First-principles data

Formula  Space group  Case  experimental value  Theory  Remark  Result
monoclinic NbAlO4  -  +5.4% [001]/[010] shear strain  -  DFT-PBEsol  doubtful  m_e* 1.31 mₑ
PbSiCSn  P3m1  at 1 GPa  -  rev-vdW-DF2  doubtful  DOS near E_F (about ±0.2 eV) 0.312 states/eV per atom
V2O5  I4/mmm  -  -  DFT-PBE  -  DOS near E_F (about ±0.2 eV) 0.289 states/eV per atom
ZnSiN2  P3m1  at 1.5 GPa  -  DFT (LDA)  -  computed minimum vertical band gap 1.050 eV
BiAsTe  P3m1  using the BiSbTe cell parameters  -  PBE+D3(BJ)  -  average nearest-neighbor distance ⟨d_NN⟩ 2.963 angstrom; mean first-shell distance ⟨R⟩ for the As site 2.945 angstrom
AgMo  Cmmm  -0.8% (001) biaxial strain  -  DFT-PBEsol  -  DOS near E_F (about ±0.2 eV) 0.638 states/eV per atom; mean magnitude of the group velocity on the Fermi surface 5.974 10⁵ m/s; elastic strain energy 2.768 meV/atom; ⟨σ_∥⟩ (tension positive) -3.494 GPa
Mn2Y2O3S3  P-4m2  -  -  DFT-PBEsol  -  crystal density 4.588 g/cm^3; average nearest-neighbor distance ⟨d_NN⟩ 2.177 angstrom; lattice constant a 3.702 angstrom; lattice parameter c 11.40 angstrom; average Mn-site bond length (5 nearest neighbors) 2.063 angstrom
SnCuAg2  P3m1  -  -  DFT (LDA)  doubtful  mean magnitude of the group velocity on the Fermi surface 9.274 10⁵ m/s
AlPtW6  Pm-3  -  -  DFT-PBE  -  DOS near E_F (about ±0.2 eV) 0.420 states/eV per atom
Sn2GeGa5  P3m1  -  -  PET-MAD-S 1.6 (machine-learned potential)  -  volume 23.9 Å^3/atom
L10 PdFe  -  moments aligned ferromagnetically  -  DFT (LDA)  -  formation energy per atom 0.01 eV atom⁻¹
Ti2CaSrO6  I-42m  -4.5% (001) biaxial strain  -  PET-OMat-S (machine-learned potential)  -  volume 11.2 Å^3/atom
Mn2BiSbO6  R3  moments aligned ferromagnetically  -  PBE+U  -  max. atomic spin moment m_s 4.042 μ_B
θ-TaN  -  biaxially strained by +1% in the (0001) plane, cell otherwise fixed  -  DFT-PBEsol  -  DOS near E_F (about ±0.2 eV) 0.037 states/eV per atom; elastic strain energy 5.761 meV/atom; ⟨σ_∥⟩ (tension positive) 8.479 GPa
Nb2SnBaO6  P4/mmm  -1% (001) biaxial strain  -  DFT-PBEsol  doubtful  elastic strain energy 3.703 meV/atom
In2Te5  I4/m  -  -  PET-OMat-S (machine-learned potential)  -  bulk modulus 15 GPa
NiB  Pm-3m  -  -  PET-OMat-S (machine-learned potential)  -  bulk modulus 277 GPa
CdHgSeTe  P3m1  -  -  DFT-PBE  -  bulk modulus 38 GPa
ZrHfCN  Pm  -  -  DFT-PBEsol  -  DOS near E_F (about ±0.4 eV) 0.240 states/eV per atom
AlCl3  C2/m  +1.5% biaxial strain in the (001) plane, other dimensions held  -  PBE+D3(BJ)  -  average nearest-neighbor distance ⟨d_NN⟩ 2.343 angstrom; shortest Cl–X distance (X in the first shell) 2.343 angstrom; distance from Cl to its farthest first-shell neighbor 2.344 angstrom
AuCsTe  Pmma  -3.6% (001) biaxial strain  -  DFT-PBEsol  -  softest optical mode frequency at q = 0 (negative if unstable) 36.78 1/cm
MnCaS2  I4_1/amd  -  -  DFT (r2SCAN)  -  net magnetization 0.00 μB per atom
In2YN3  Immm  using the YSc2N3 cell parameters  -  PET-OMAD-S (machine-learned potential)  -  bulk modulus 228 GPa
ordered PtGe0.5Si0.5  P2_1/m  +1.5% (010) biaxial strain  -  DFT-PBEsol  -  DOS near E_F (about ±0.2 eV) 0.257 states/eV per atom; elastic strain energy 4.437 meV/atom; ⟨σ_∥⟩ (tension positive) 3.138 GPa
tetradymite-type Sb2SeTe2  -  -1% (0001) biaxial strain  -  DFT (LDA)  -  softest optical mode frequency at q = 0 (negative if unstable) 50.73 1/cm
NiPt2CoSi4  Pm  -  -  revPBE  doubtful: it includes the strain energy of another functional's geometry  formation energy per atom -0.57 eV atom⁻¹
Ga5InP5As  P3m1  -  -  DFT-PBE  doubtful  mean electronic dielectric constant ε_∞ 11.48
AlGa2P3  I-4m2  -  -  DFT-PBE  -  Θ_D (elastic) 455.8 K
Cu2PbSiO6  R3  -  -  DFT-PBEsol  -  crystal density 7.374 g/cm^3; average nearest-neighbor distance ⟨d_NN⟩ 1.892 angstrom; lattice constant a 5.180 angstrom; lattice parameter c 13.32 angstrom; average Pb-site bond length (6 nearest neighbors) 2.204 angstrom
InAl3O6  R3  +1.5% biaxial strain in the (10-10) plane  -  DFT-PBEsol  doubtful  hole conductivity effective mass (directional harmonic mean) 2.048 mₑ
Ge3Si  P3m1  -  -  PET-OMat-S (machine-learned potential)  without LO-TO splitting  top zone-centre optical mode 379 1/cm
A-type Y2O3  -  -  Y2O3 (cubic, Ia-3): static permittivity 15  DFT-PBE  -  static dielectric constant κ 21.9